Computed values

Calculations on Ca₃CoC₄ (C2/m) with optB88-vdW (remark: doubtful: it includes the strain energy of another functional's geometry) yield a heat of formation of -0.2 eV/atom. With mBEEF, we obtain for Al4Sn (I4/m) a heat of formation of 0.1 eV/atom. Calculations on Mg₄SnSSe₄ (R3m) with PBEsol yield a heat of formation of -1.1 eV/atom. Calculations on In3BN2P2 (P-4m2) with LDA yield a heat of formation of -0.1 eV/atom.